Computed values

According to HSE06, CrRuFe2P4 (Pm) has a mean density of states in a window of roughly ±0.2 eV centred on EF of 0.218 states/eV per atom, a spin polarization ratio near the Fermi energy of 5.21 % and a highest spin magnetic moment among all atomic sites of 2.449 μ_B.